Computed values

1. clean Si(001)-2×1 with −1.5% in-plane biaxial strain, reaction SiH2Cl2(g) → SiH2Cl* + Cl* (dissociative adsorption; the two halves go to the two atoms of one dimer) at whichever two nearby dimer atoms give the lowest path (bare Si and bare Si), 2.29 nm² simulation cell: rev-vdW-DF2//r2SCAN+rVV10 (remark: not checked against measurements) E_ads before reaction (negative = bound) -0.43 eV, ΔE_rxn from the separated reactants to the product -2.14 eV